Relaxed structures from a DFT study of Sc on Al's site in GaAl7N8 (Cm)

They can include metastable forms and reference structures, such as a clean host or a free molecule. Learned potentials proposed many of the starting structures, and made any amorphous part.

A periodic cell (Al27Ga4N32Sc), relaxed in r2SCAN with forces of up to 0.14 eV/Å left:
64
Lattice="-5.0094 -6.2314 -5.3961 5.0094 -6.2314 5.3961 -5.0098 -6.2314 5.3975" pbc="T T T"
Al -5.039 -7.801 -2.702
Al -2.484 -9.385 -1.807
N -4.381 -9.341 -1.839
N -4.546 -6.231 -1.798
Sc -2.457 -6.23 -1.802
N -6.914 -12.461 0.016
Al -5.005 -12.462 0.004
N -6.961 -9.32 -0.018
Ga -5.012 -9.339 -0.005
N -1.902 -9.341 0.003
Ga 0.021 -6.23 0.034
N -1.902 -3.12 0.003
N -1.911 -6.231 0.171
Al -7.511 -10.875 0.876
N -4.386 -10.931 0.903
Al -2.502 -10.901 0.893
N 0.611 -10.872 0.923
N -4.399 -7.756 0.929
N 0.62 -7.83 0.934
N 0.621 -4.631 0.933
N 0.611 -1.589 0.923
Al -2.503 -7.808 0.954
Al -2.502 -4.653 0.954
N -6.852 -14.161 2.619
N -6.852 -10.762 2.619
Al -4.98 -14.052 2.68
N -1.927 -14.027 2.69
Al -4.98 -10.872 2.68
N -1.927 -10.896 2.69
Al -0.03 -10.891 2.695
Al -5.007 -7.778 2.71
N -1.893 -7.804 2.736
Al 0.003 -7.792 2.71
N -1.893 -4.656 2.736
Al 0.002 -4.668 2.709
N -4.409 -15.59 3.604
Al -2.516 -15.57 3.597
N -4.429 -12.462 3.556
Al -2.5 -12.461 3.594
Al -2.517 -9.353 3.597
N 0.628 -9.351 3.557
N -4.41 -9.333 3.604
Al 2.525 -9.305 3.589
N -4.375 -6.23 3.565
Al -2.482 -6.23 3.606
N 0.588 -6.229 3.599
Al 2.492 -6.23 3.597
Al -5.004 -15.574 5.4
N -1.929 -12.462 5.406
Al -0.026 -12.461 5.415
N -1.952 -9.371 5.377
Ga -0.003 -9.352 5.391
Al -5.004 -9.349 5.4
Ga -5.009 -6.231 5.397
N 3.058 -6.23 5.394
Al -2.502 -14.015 6.31
Al -2.502 -10.908 6.31
N 0.611 -10.935 6.326
Al -2.501 -7.817 6.272
N 0.624 -7.761 6.3
Al 2.508 -7.79 6.289
N -1.894 -13.988 8.1
N -1.895 -10.935 8.1
Al 0.002 -10.913 8.106

A periodic cell (Al27Ga4N32Sc, charge +2), relaxed in r2SCAN with forces of up to 0.46 eV/Å left:
64
Lattice="-5.0094 -6.2314 -5.3961 5.0094 -6.2314 5.3961 -5.0098 -6.2314 5.3975" pbc="T T T"
Ga -4.999 -6.232 -5.371
Al -4.921 -7.845 -2.632
Sc -1.97 -6.232 -2.006
Al -7.497 -9.36 -1.837
N -4.379 -9.393 -1.819
Al -2.489 -9.409 -1.805
N -4.151 -6.232 -1.464
N -2.825 -6.232 -0.208
N -6.968 -9.35 -0.067
Al -4.978 -12.464 0.005
Ga -5.044 -9.399 -0.007
N -1.9 -9.32 -0.005
Al 0.007 -9.347 0.023
N -1.9 -3.144 -0.005
Al 0.008 -3.118 0.022
Al -7.511 -10.876 0.831
N -4.323 -10.941 0.899
Al -2.441 -10.912 0.888
Al -2.704 -7.862 0.883
N 0.642 -7.84 0.936
Al -2.704 -4.602 0.883
N 0.642 -4.625 0.936
N 0.622 -10.884 0.972
N -4.57 -7.841 1.003
N 0.623 -1.58 0.971
N -6.804 -14.269 2.536
N -6.804 -10.659 2.536
Al -4.934 -14.158 2.627
Al -4.934 -10.769 2.627
N -1.925 -7.773 2.612
N -1.924 -4.691 2.613
N -1.837 -14 2.712
N -1.837 -10.928 2.712
Al -0.021 -7.771 2.692
Al -0.021 -4.693 2.692
Al 0.088 -10.85 2.764
Al -5.047 -7.784 2.787
N -4.541 -12.464 3.52
N -4.377 -15.602 3.638
Al -2.472 -12.464 3.553
N -4.377 -9.325 3.637
Al -2.487 -9.336 3.558
N 0.631 -9.302 3.577
Al 2.52 -9.287 3.591
N -4.376 -6.232 3.594
Al -2.491 -6.232 3.57
N 0.562 -6.232 3.593
Al 2.463 -6.232 3.61
N -1.958 -9.346 5.329
Ga -4.512 -12.464 5.426
N -1.999 -12.464 5.396
Ga -0.034 -9.296 5.389
N -1.888 -6.232 5.391
N 3.084 -6.232 5.388
Al -0.069 -12.464 5.586
Al -2.501 -7.82 6.227
Al -2.439 -14.079 6.335
Al -2.439 -10.849 6.335
N 0.686 -7.755 6.295
Al 2.568 -7.783 6.285
N 0.439 -10.855 6.399
N -1.916 -13.976 8.129
N -1.916 -10.951 8.128
Al -0.037 -10.912 8.183

A periodic cell (Al27Ga4N32Sc, charge -2), relaxed in r2SCAN with forces of up to 0.24 eV/Å left:
64
Lattice="-5.0094 -6.2314 -5.3961 5.0094 -6.2314 5.3961 -5.0098 -6.2314 5.3975" pbc="T T T"
Al -4.976 -7.808 -2.722
N -4.369 -9.369 -1.877
Al -2.479 -9.389 -1.826
N -4.508 -6.244 -1.806
Al -2.463 -3.092 -1.784
Sc -2.304 -6.294 -1.701
Ga -10.011 -12.451 0.001
N -6.912 -12.462 0.009
Al -5 -12.466 0.026
N -1.947 -12.461 0.01
N -6.946 -9.318 -0.003
Ga -5.008 -9.338 -0.046
N -1.926 -9.341 0.005
Al -4.94 -6.217 0.03
N -1.906 -3.105 0.027
N -2.169 -6.177 0.338
Al -7.495 -10.876 0.888
N -4.377 -10.903 0.852
Al -2.491 -10.9 0.906
N 0.631 -10.849 0.896
N -4.425 -7.79 0.947
N 0.584 -4.728 0.868
N 0.608 -1.605 0.881
N 0.688 -7.855 1.018
Al -2.533 -7.813 0.99
Al -2.562 -4.592 1.019
N -6.889 -14.213 2.54
Al -4.923 -10.857 2.643
N -6.816 -10.777 2.635
N -1.847 -14.05 2.685
Al 0.058 -10.885 2.69
N -1.812 -10.843 2.661
Al -5.006 -7.777 2.72
Al 0.022 -7.803 2.732
Al 0.006 -4.705 2.658
Al -5.015 -13.959 2.838
N -1.879 -7.808 2.764
N -1.882 -4.634 2.772
N -4.131 -12.351 3.313
N -4.377 -15.598 3.601
Al -2.498 -15.549 3.614
Al -2.339 -12.435 3.556
Al -2.496 -9.369 3.588
N 0.659 -9.353 3.598
N -4.392 -9.32 3.595
N -4.373 -6.219 3.557
Al -2.475 -6.216 3.598
N 0.59 -6.238 3.618
Al 2.487 -6.241 3.614
Ga -5.127 -12.706 5.201
Al -5.015 -15.484 5.377
N -1.852 -12.472 5.404
Al -5.004 -9.402 5.393
N -1.974 -9.395 5.363
Ga -0.028 -9.322 5.425
Al -2.513 -7.831 6.24
Al -2.468 -14.002 6.323
Al -2.533 -10.954 6.281
N 0.605 -7.754 6.343
Al 2.491 -7.778 6.326
N 0.559 -10.881 6.36
N -1.877 -13.995 8.131
N -1.915 -10.958 8.1
Al -0.02 -10.888 8.119

A periodic cell (Al27Ga4N32Sc, charge -2, atomic moments summing to 1.2 μB), relaxed in r2SCAN with forces of up to 0.24 eV/Å left:
64
Lattice="-5.0094 -6.2314 -5.3961 5.0094 -6.2314 5.3961 -5.0098 -6.2314 5.3975" pbc="T T T"
Al -4.96 -7.794 -2.706
N -4.364 -9.353 -1.836
Al -2.473 -9.371 -1.816
N -4.479 -6.233 -1.798
Al -2.474 -3.092 -1.817
Sc -2.207 -6.232 -1.685
Al -5.005 -12.463 0.029
N -1.949 -12.464 0.003
Ga -5.015 -9.354 -0.003
N -6.958 -9.302 -0.028
N -1.921 -9.347 0.011
Al -4.957 -6.231 0.012
N -1.922 -3.116 0.011
N -2.071 -6.231 0.382
Al -7.523 -10.865 0.847
N -4.385 -10.927 0.913
Al -2.499 -10.908 0.909
N 0.604 -10.848 0.884
N 0.64 -7.796 0.947
N 0.64 -4.668 0.947
N 0.603 -1.615 0.883
N -4.426 -7.788 0.95
Al -2.534 -7.84 1.003
Al -2.535 -4.623 1.003
N -6.862 -14.209 2.541
N -6.862 -10.717 2.541
Al -4.998 -14.037 2.734
N -1.846 -14.047 2.674
Al -4.997 -10.89 2.734
N -1.846 -10.879 2.674
Al 0.049 -10.902 2.691
Al -5.014 -7.788 2.718
Al 0.014 -7.787 2.702
Al 0.014 -4.677 2.701
N -1.879 -7.827 2.771
N -1.878 -4.636 2.771
N -4.214 -12.463 3.387
N -4.383 -15.602 3.596
Al -2.497 -15.547 3.598
Al -2.381 -12.463 3.567
Al -2.497 -9.379 3.597
N -4.383 -9.324 3.596
N 0.645 -9.342 3.561
N -4.37 -6.231 3.555
Al -2.473 -6.231 3.591
N 0.587 -6.232 3.619
Al 2.487 -6.232 3.609
Ga -5.103 -12.463 5.272
Al -5.019 -15.499 5.378
N -1.868 -12.463 5.403
Al -5.02 -9.428 5.378
N -1.95 -9.392 5.368
Ga -0.007 -9.341 5.393
Ga -5.005 -6.232 5.394
N -1.906 -6.232 5.396
Al -2.514 -7.83 6.244
Al -2.496 -13.995 6.307
Al -2.496 -10.931 6.307
N 0.583 -10.906 6.346
N 0.624 -7.767 6.31
Al 2.509 -7.788 6.306
N -1.893 -13.98 8.115
N -1.894 -10.947 8.115
Al -0.006 -10.906 8.114

A periodic cell (Al27Ga4N32Sc, charge -4), relaxed in r2SCAN with forces of up to 0.20 eV/Å left:
64
Lattice="-5.0094 -6.2314 -5.3961 5.0094 -6.2314 5.3961 -5.0098 -6.2314 5.3975" pbc="T T T"
Ga -5.011 -6.232 -5.38
Al -4.96 -7.807 -2.72
N -4.552 -6.231 -1.86
N -4.37 -9.353 -1.812
Al -2.484 -9.362 -1.799
Al -2.485 -3.097 -1.799
Sc -2.204 -6.227 -1.618
N -1.956 -12.461 0.036
Ga -5.043 -9.397 0.013
N -1.955 -9.366 0.03
N -6.966 -9.326 -0.042
Al -0.034 -9.15 -0.015
Al -0.037 -3.312 -0.021
N -1.958 -3.092 0.031
Al -5.028 -12.461 0.058
Al -4.733 -6.231 0.058
N -2.794 -6.227 0.304
Al -7.554 -10.857 0.852
N -4.407 -10.946 0.935
Al -2.525 -10.913 0.941
N 0.582 -10.824 0.865
N 0.583 -1.642 0.866
N -4.519 -7.907 1.019
Al -2.597 -7.85 0.972
N 0.749 -7.83 1.033
Al -2.602 -4.605 0.973
N 0.743 -4.645 1.025
N -6.877 -14.204 2.546
N -6.881 -10.716 2.542
N -1.829 -14.079 2.676
Al 0.05 -10.886 2.677
N -1.828 -10.844 2.676
N -1.865 -7.803 2.725
Al 0.042 -7.784 2.708
N -1.866 -4.656 2.725
Al 0.041 -4.68 2.707
Al -4.997 -14.009 2.801
Al -5.001 -10.913 2.803
Al -5.029 -7.811 2.764
N -4.073 -12.461 3.286
N -4.369 -15.594 3.621
Al -2.495 -15.56 3.589
Al -2.275 -12.462 3.591
Al -2.495 -9.362 3.589
N -4.367 -9.327 3.618
N 0.637 -9.341 3.59
N -4.371 -6.23 3.563
Al -2.477 -6.23 3.57
Al 2.481 -6.23 3.646
N 0.582 -6.231 3.656
Ga -5.102 -12.449 5.105
N -1.772 -12.462 5.43
N -1.96 -9.367 5.356
Ga -0.036 -9.295 5.412
N -1.932 -6.231 5.388
Al -2.426 -13.988 6.324
Al -2.426 -10.939 6.324
Al -2.544 -7.834 6.251
Al 2.484 -7.776 6.337
N 0.602 -7.745 6.332
N 0.487 -10.786 6.417
N -1.889 -13.976 8.173
N -1.891 -10.946 8.172
Al -0.021 -10.88 8.162

A periodic cell (Al27Ga4N32Sc, charge -4, atomic moments summing to 1 μB), relaxed in r2SCAN with forces of up to 0.32 eV/Å left:
64
Lattice="-5.0094 -6.2314 -5.3961 5.0094 -6.2314 5.3961 -5.0098 -6.2314 5.3975" pbc="T T T"
Al -4.937 -7.829 -2.721
N -4.605 -6.23 -1.856
N -4.385 -9.379 -1.803
Al -2.504 -9.397 -1.788
Sc -2.193 -6.23 -1.715
N -1.955 -12.461 0.035
Ga -0.005 -12.462 0.007
Ga -5.055 -9.401 0.024
N -1.932 -9.35 0.026
N -6.983 -9.315 -0.046
Al -0.014 -9.216 -0.012
Al -0.014 -3.244 -0.012
N -1.932 -3.11 0.026
Al -5.042 -12.461 0.089
Al -4.713 -6.23 0.078
N -2.758 -6.23 0.265
Al -7.543 -10.851 0.863
N -4.389 -10.946 0.934
Al -2.513 -10.906 0.944
N 0.595 -10.833 0.862
N 0.595 -1.628 0.863
N -4.508 -7.912 1.021
Al -2.609 -7.847 0.976
N 0.695 -7.804 0.989
N 0.695 -4.656 0.99
Al -2.609 -4.613 0.976
N -6.931 -14.273 2.557
N -6.931 -10.65 2.556
N -1.792 -14.105 2.657
Al 0.072 -10.863 2.675
N -1.792 -10.818 2.658
N -1.893 -7.802 2.731
Al 0.011 -7.773 2.704
N -1.893 -4.657 2.731
Al 0.011 -4.687 2.705
Al -5.022 -13.867 2.778
Al -5.021 -11.056 2.779
Al -5.047 -7.834 2.76
N -3.888 -12.462 3.435
N -4.407 -15.546 3.61
Al -2.524 -15.541 3.58
Al -2.099 -12.462 3.61
N -4.407 -9.377 3.61
Al -2.523 -9.382 3.58
N 0.624 -9.313 3.593
Al 2.506 -9.295 3.608
N -4.392 -6.23 3.555
Al -2.498 -6.23 3.578
Al 2.461 -6.23 3.649
N 0.559 -6.23 3.658
Ga -5.001 -12.462 5.105
N -1.974 -9.376 5.35
Ga -0.046 -9.291 5.42
N -1.944 -6.23 5.394
N -1.724 -12.461 5.479
Al -2.443 -13.978 6.319
Al -2.443 -10.945 6.319
Al -2.533 -7.841 6.259
Al 2.496 -7.785 6.34
N 0.62 -7.746 6.33
N 0.501 -10.779 6.418
N -1.913 -13.963 8.164
N -1.913 -10.96 8.164
Al -0.038 -10.858 8.156

A periodic cell (Al27Ga4N32Sc, charge -3, atomic moments summing to 0.5 μB), relaxed in r2SCAN with forces of up to 0.21 eV/Å left:
64
Lattice="-5.0094 -6.2314 -5.3961 5.0094 -6.2314 5.3961 -5.0098 -6.2314 5.3975" pbc="T T T"
Al -4.964 -7.797 -2.713
N -4.535 -6.232 -1.857
N -4.359 -9.352 -1.834
Al -2.47 -9.362 -1.808
Al -2.469 -3.101 -1.809
Sc -2.204 -6.232 -1.613
Ga -10.003 -12.463 0.006
Al -5.008 -12.463 0.017
N -1.936 -12.463 0.013
Ga -5.041 -9.395 -0.014
N -6.968 -9.334 -0.043
N -1.918 -9.348 0.017
N -1.918 -3.114 0.015
Al -4.731 -6.233 0.056
N -2.799 -6.232 0.306
Al -7.52 -10.872 0.865
N -4.378 -10.949 0.895
Al -2.497 -10.91 0.912
N 0.611 -10.845 0.882
N 0.611 -1.619 0.882
N -4.521 -7.919 1.012
Al -2.608 -7.855 0.98
N 0.719 -7.817 0.97
Al -2.606 -4.608 0.98
N 0.722 -4.646 0.971
N -6.834 -14.192 2.564
N -6.834 -10.735 2.563
N -1.839 -14.074 2.666
Al -4.955 -14.019 2.722
Al -4.956 -10.907 2.723
N -1.839 -10.851 2.666
Al 0.045 -10.898 2.683
N -1.865 -7.809 2.722
Al 0.041 -7.787 2.683
N -1.864 -4.654 2.722
Al 0.041 -4.677 2.683
Al -5.033 -7.815 2.754
N -4.116 -12.463 3.326
N -4.379 -15.582 3.62
Al -2.495 -15.564 3.585
Al -2.295 -12.463 3.583
Al -2.494 -9.362 3.586
N -4.378 -9.345 3.62
N 0.65 -9.343 3.562
N -4.368 -6.232 3.554
Al -2.47 -6.232 3.566
N 0.589 -6.232 3.617
Al 2.487 -6.231 3.623
Ga -5.044 -12.461 5.188
Al -5.006 -15.47 5.399
N -1.78 -12.463 5.416
Al -5.006 -9.457 5.398
N -1.958 -9.361 5.354
Ga -0.03 -9.301 5.383
N -1.91 -6.232 5.384
Al -2.426 -13.988 6.303
Al -2.425 -10.938 6.305
Al -2.511 -7.823 6.261
Al 2.513 -7.785 6.309
N 0.631 -7.746 6.291
N 0.491 -10.778 6.407
N -1.898 -13.983 8.148
N -1.897 -10.942 8.149
Al -0.023 -10.88 8.149

A periodic cell (Al27Ga4N32Sc, charge -1, atomic moments summing to 0.5 μB), relaxed in r2SCAN with forces of up to 0.22 eV/Å left:
64
Lattice="-5.0094 -6.2314 -5.3961 5.0094 -6.2314 5.3961 -5.0098 -6.2314 5.3975" pbc="T T T"
Al -5.044 -7.786 -2.699
Sc -2.479 -6.23 -1.951
Al -7.521 -9.356 -1.783
Al -2.487 -9.391 -1.801
N -4.39 -9.341 -1.839
N -4.614 -6.228 -1.77
Ga -0.001 -12.46 0.005
N -6.983 -9.361 0.005
Ga -5.037 -9.351 0.002
N -1.912 -9.339 0.003
Al -0.005 -9.335 -0.006
Ga -0.015 -6.229 0.021
N -1.913 -3.119 0.002
Al -0.006 -3.123 -0.006
N -1.939 -6.228 0.142
Al -7.543 -10.976 0.941
N -4.37 -10.933 0.897
Al -2.493 -10.896 0.898
N 0.565 -10.853 0.912
N -4.415 -7.761 0.934
Al -2.517 -7.793 0.926
N 0.611 -7.825 0.923
Al -2.517 -4.664 0.928
N 0.611 -4.633 0.924
N 0.564 -1.605 0.912
N -6.793 -14.23 2.63
N -6.793 -10.691 2.632
Al -4.957 -14.063 2.677
N -1.939 -14.033 2.701
Al -4.957 -10.857 2.678
N -1.939 -10.886 2.702
Al -0.035 -10.903 2.696
Al -5.013 -7.779 2.713
N -1.896 -7.808 2.709
Al -0.003 -7.792 2.697
N -1.896 -4.65 2.71
Al -0.003 -4.666 2.698
N -4.396 -15.6 3.607
N -4.423 -12.46 3.551
Al -2.493 -12.46 3.606
N -4.396 -9.32 3.608
Al -2.511 -9.332 3.614
N 0.62 -9.348 3.557
Al 2.523 -9.296 3.594
N -4.374 -6.229 3.562
Al -2.474 -6.229 3.575
N 0.599 -6.229 3.579
Al 2.493 -6.227 3.596
N -1.861 -6.228 5.335
N -1.947 -12.46 5.425
Al -0.038 -12.46 5.425
N -1.974 -9.327 5.403
Ga -0.029 -9.338 5.397
Al 0.018 -6.228 5.382
N 3.055 -6.229 5.395
Al -2.511 -14.033 6.311
Al -2.51 -10.888 6.311
N 0.594 -10.927 6.329
N 0.638 -7.755 6.292
Al 2.515 -7.793 6.294
Al -2.534 -7.713 6.336
N -1.899 -13.978 8.104
N -1.898 -10.94 8.104
Al -0.003 -10.909 8.108

A periodic cell (Al27Ga4N32Sc), relaxed in r2SCAN with forces of up to 0.15 eV/Å left:
64
Lattice="-5.0094 -6.2314 -5.3961 5.0094 -6.2314 5.3961 -5.0098 -6.2314 5.3975" pbc="T T T"
Al -5.003 -7.783 -2.699
N -4.377 -9.344 -1.855
Al -2.488 -9.347 -1.812
N -4.42 -6.227 -1.794
Al -2.513 -6.243 -1.756
Al -2.486 -3.101 -1.753
N -6.925 -9.203 -0.085
Ga -4.994 -9.316 -0.022
N -1.931 -9.342 -0.009
Al -0.025 -9.334 -0.007
Al -5.003 -6.224 0.011
N -1.954 -6.242 0.033
Ga -0.006 -6.232 0.006
N -1.896 -3.103 0.037
Al 0.007 -3.111 0.01
Sc -7.455 -10.911 0.907
N -4.447 -10.938 0.922
Al -2.519 -10.9 0.902
N 0.488 -10.869 0.923
Al -2.508 -7.801 0.909
N 0.614 -7.822 0.919
N -4.393 -7.75 0.929
Al -2.497 -4.669 0.914
N 0.61 -4.641 0.923
N 0.618 -1.582 0.92
N -6.909 -14.009 2.702
Al -5.008 -14.014 2.702
N -1.889 -13.998 2.682
Al -4.98 -10.907 2.746
N -1.927 -10.901 2.705
Al -0.03 -10.9 2.717
Al -5.008 -7.79 2.704
N -1.891 -7.819 2.681
Al 0.005 -7.798 2.697
N -1.901 -4.668 2.712
Al 0 -4.67 2.701
N -6.854 -10.908 2.878
N -4.422 -15.575 3.594
Al -2.515 -15.545 3.557
N -4.373 -12.475 3.574
Al -2.485 -12.462 3.605
N -4.407 -9.334 3.61
Al -2.511 -9.347 3.6
N 0.625 -9.348 3.566
Al -2.484 -6.264 3.561
N -4.384 -6.233 3.557
N 0.603 -6.233 3.576
Al 2.498 -6.229 3.58
N -1.846 -6.38 5.312
N -1.896 -12.436 5.403
N -1.952 -9.374 5.397
Ga -0.004 -9.352 5.403
Al 0.032 -6.268 5.375
N 3.026 -6.23 5.384
Ga 4.98 -6.241 5.385
Al -2.504 -13.976 6.297
Al -2.507 -10.908 6.306
N 0.622 -10.934 6.324
Al -2.498 -7.825 6.295
N 0.623 -7.77 6.326
Al 2.507 -7.783 6.305
N -1.9 -14.021 8.098
N -1.894 -10.908 8.096
Al 0.006 -10.906 8.099

A periodic cell (Al27Ga4N32Sc, charge +2), relaxed in r2SCAN with forces of up to 0.46 eV/Å left:
64
Lattice="-5.0094 -6.2314 -5.3961 5.0094 -6.2314 5.3961 -5.0098 -6.2314 5.3975" pbc="T T T"
Al -5.016 -7.769 -2.695
Al -2.435 -9.351 -1.873
N -4.364 -9.336 -1.873
N -4.423 -6.201 -1.825
Al -2.526 -6.252 -1.718
Al -2.477 -3.09 -1.712
N -1.898 -12.439 0.02
N -1.986 -9.358 -0.011
Ga -4.577 -9.336 -0.031
Ga -0.049 -6.157 -0.002
Al 0.009 -3.078 0.02
N -1.982 -6.235 0.053
N -1.882 -3.091 0.068
N -4.558 -10.969 0.943
Al -2.49 -10.933 0.925
N -4.398 -7.758 0.919
Al -2.47 -7.775 0.94
N 0.461 -7.721 0.94
Al -2.51 -4.661 0.922
N 0.6 -4.604 0.928
N 0.62 -1.521 0.922
Sc -7.019 -11.118 1.025
N -6.921 -13.974 2.677
Al -5.022 -13.965 2.654
N -1.842 -10.919 2.673
Al 0.086 -10.826 2.721
Al -5.019 -7.804 2.698
N -1.907 -7.831 2.695
Al -0.032 -7.766 2.718
N -1.918 -4.676 2.738
Al -0.014 -4.667 2.699
N -1.901 -14.084 2.779
Al -4.942 -10.891 2.859
N -6.81 -10.915 3.011
N -4.574 -15.555 3.493
N -4.384 -6.225 3.507
Al -2.697 -15.634 3.552
N -4.34 -12.473 3.581
Al -2.457 -12.498 3.621
Al -2.476 -9.358 3.606
N -4.37 -9.313 3.625
N 0.643 -9.297 3.577
Al -2.493 -6.28 3.553
N 0.636 -6.215 3.567
Al 2.525 -6.236 3.586
Al -5.07 -15.421 5.302
N -1.792 -6.511 5.259
Al 0.077 -6.357 5.316
Ga -4.928 -6.195 5.319
N -1.924 -12.558 5.428
Al -0.018 -12.465 5.391
N -1.942 -9.439 5.401
Ga 0.004 -9.36 5.412
N -2.796 -15.765 5.507
N -4.113 -16.815 6.145
Al -2.526 -10.966 6.298
N 0.611 -10.953 6.297
Al -2.5 -7.884 6.278
N 0.678 -7.775 6.315
Al -2.685 -14.015 6.381
Al 2.557 -7.795 6.352
Al -0.042 -10.919 8.042
N -1.905 -14.044 8.1
N -1.916 -10.935 8.075

A periodic cell (Al27Ga4N32Sc, charge -2), relaxed in r2SCAN with forces of up to 0.23 eV/Å left:
64
Lattice="-5.0094 -6.2314 -5.3961 5.0094 -6.2314 5.3961 -5.0098 -6.2314 5.3975" pbc="T T T"
Al -4.966 -7.805 -2.687
N -4.303 -9.334 -1.851
Al -2.419 -9.345 -1.782
N -4.4 -6.241 -1.791
Al -2.502 -6.226 -1.782
Al -2.461 -3.103 -1.772
Al -4.93 -12.446 0.014
N -1.79 -9.34 -0.011
Al -4.981 -6.284 0.005
N -1.974 -6.231 0.015
Ga -0.043 -6.188 0.019
N -1.891 -3.105 0.029
Ga -5.033 -9.51 0.062
Sc -7.327 -10.772 0.827
Al -2.323 -10.912 0.918
N -4.34 -7.784 0.915
Al -2.453 -7.836 0.892
Al -2.505 -4.676 0.902
N 0.608 -4.611 0.934
N 0.641 -1.593 0.917
N -4.152 -11.1 1.045
N 0.492 -10.913 0.951
N 0.49 -7.673 1.03
N -6.91 -13.984 2.687
Al -5.027 -13.997 2.659
N -1.864 -14.006 2.668
Al -4.919 -10.926 2.729
Al 0.021 -10.91 2.722
Al -4.99 -7.816 2.662
N -1.911 -7.82 2.712
N -1.902 -4.657 2.697
Al 0.015 -4.639 2.741
N -1.856 -10.905 2.771
Al -0.028 -7.767 2.761
N -6.812 -10.902 2.868
N -4.541 -15.593 3.409
Al -2.626 -15.533 3.484
N -4.372 -6.242 3.529
N -4.361 -12.503 3.608
Al -2.468 -12.482 3.617
Al -2.496 -9.357 3.613
N -4.391 -9.342 3.62
N 0.65 -9.338 3.57
Al -2.478 -6.25 3.567
N 0.617 -6.211 3.611
Al 2.509 -6.235 3.59
N -2.801 -15.318 5.237
N -1.82 -6.363 5.312
Al -4.749 -15.52 5.369
N -1.881 -12.438 5.419
N -1.939 -9.365 5.411
Ga 0.01 -9.361 5.404
Al -4.997 -9.333 5.408
N 3.11 -6.263 5.354
Ga -4.976 -6.239 5.381
Al -2.626 -13.915 6.317
N 0.62 -10.967 6.288
Al -2.512 -10.902 6.306
Al -2.484 -7.799 6.291
N 0.642 -7.776 6.296
Al 2.526 -7.767 6.29
Al -0.028 -10.942 8.048
N -1.894 -14.02 8.082
N -1.911 -10.933 8.082

A periodic cell (Al27Ga4N32Sc, charge -4), relaxed in r2SCAN with forces of up to 0.26 eV/Å left:
64
Lattice="-5.0094 -6.2314 -5.3961 5.0094 -6.2314 5.3961 -5.0098 -6.2314 5.3975" pbc="T T T"
Al -4.967 -7.794 -2.689
N -4.245 -9.27 -1.89
Al -2.404 -9.336 -1.783
Al -2.507 -6.253 -1.766
N -4.404 -6.234 -1.798
Al -2.464 -3.114 -1.772
Al -4.999 -12.35 -0.032
N -1.769 -9.342 -0.01
Al -4.975 -6.269 -0.005
N -1.942 -6.235 0.017
Ga -0.02 -6.171 0.029
N -1.899 -3.096 0.038
Al 0.009 -3.11 0.038
Ga -5.093 -9.588 0.157
Sc -7.204 -10.731 0.808
Al -2.293 -10.917 0.929
N 0.502 -10.909 0.933
Al -2.425 -7.829 0.89
N -4.264 -7.702 0.885
Al -2.507 -4.686 0.883
N 0.625 -1.59 0.92
N 0.508 -7.677 1.026
N 0.587 -4.608 0.997
N -4.087 -11.178 1.097
Al -5.007 -13.969 2.648
Al -5.033 -7.927 2.563
N -6.884 -13.983 2.688
N -1.871 -14.002 2.662
Al 0.055 -10.903 2.704
Al -4.978 -10.844 2.685
N -1.889 -7.839 2.712
N -1.947 -4.684 2.669
N -1.82 -10.905 2.788
Al -0.009 -7.762 2.758
N -6.857 -10.94 2.936
Al -0.035 -4.601 2.897
N -4.535 -15.591 3.384
Al -2.609 -15.556 3.476
N -4.395 -6.288 3.488
N -4.364 -12.468 3.608
Al -2.479 -12.473 3.619
Al -2.487 -9.365 3.628
N 0.648 -9.334 3.573
Al -2.506 -6.279 3.567
N 0.639 -6.226 3.602
Al 2.511 -6.227 3.608
N -4.367 -9.342 3.665
N -2.798 -15.303 5.205
N -1.876 -6.443 5.305
Al -4.718 -15.523 5.36
N -1.883 -12.442 5.43
N -1.946 -9.393 5.432
Ga 0.002 -9.338 5.407
N 3.141 -6.26 5.358
Ga -4.943 -6.237 5.355
Al -2.586 -13.954 6.329
Al -2.536 -10.916 6.338
N 0.619 -10.947 6.267
Al -2.505 -7.825 6.309
N 0.625 -7.74 6.271
Al 2.509 -7.745 6.28
Al -0.013 -10.958 8.036
N -1.929 -14.007 8.115
N -1.893 -10.936 8.093

A periodic cell (Al27Ga4N32Sc, charge -4, atomic moments summing to 0.9 μB), relaxed in r2SCAN with forces of up to 0.22 eV/Å left:
64
Lattice="-5.0094 -6.2314 -5.3961 5.0094 -6.2314 5.3961 -5.0098 -6.2314 5.3975" pbc="T T T"
Al -4.974 -7.81 -2.681
N -4.294 -9.312 -1.848
Al -2.422 -9.339 -1.777
N -4.404 -6.256 -1.783
Al -2.513 -6.242 -1.756
N -1.712 -9.297 -0.045
Al -4.988 -6.282 0.003
N -1.964 -6.24 0.036
Ga -0.032 -6.184 0.015
Al 0 -3.125 0.006
Al -5.016 -12.302 0.103
Ga -5.005 -9.606 0.143
N -1.901 -3.088 0.06
Al -2.111 -10.896 0.917
N 0.436 -10.913 0.94
Sc -7.209 -10.825 0.86
Al -2.448 -7.85 0.881
N -4.318 -7.757 0.893
Al -2.512 -4.674 0.89
N 0.622 -1.622 0.926
N -3.898 -11.032 1.025
N 0.518 -7.669 1.039
N 0.592 -4.617 0.972
Al -5.039 -13.933 2.627
Al -5.006 -10.927 2.565
Al -5.021 -7.881 2.617
N -6.924 -13.99 2.685
N -1.869 -13.997 2.674
Al 0.079 -10.902 2.74
N -1.91 -7.848 2.686
N -1.927 -4.668 2.68
N -1.782 -10.907 2.82
Al -0.03 -7.745 2.774
Al -0.012 -4.635 2.819
N -6.916 -10.896 2.993
N -4.53 -15.565 3.374
Al -2.622 -15.54 3.484
N -4.398 -6.264 3.473
Al -2.512 -6.28 3.53
N -4.36 -12.465 3.604
Al -2.474 -12.461 3.616
N -4.4 -9.367 3.622
Al -2.509 -9.379 3.608
N 0.637 -9.309 3.585
N 0.607 -6.209 3.65
Al 2.491 -6.226 3.62
Al 2.526 -9.314 3.657
N -2.766 -15.344 5.235
N -1.934 -6.469 5.24
N 3.18 -6.284 5.342
Al -4.705 -15.509 5.354
N -1.887 -12.452 5.432
N -1.955 -9.399 5.422
Ga -0.006 -9.325 5.409
Ga -4.915 -6.266 5.351
Al -2.601 -13.954 6.328
N 0.611 -10.953 6.27
Al -2.53 -10.922 6.325
Al -2.509 -7.829 6.289
N 0.639 -7.739 6.274
Al 2.517 -7.734 6.292
Al -0.028 -10.932 8.038
N -1.918 -14.007 8.104
N -1.912 -10.931 8.092
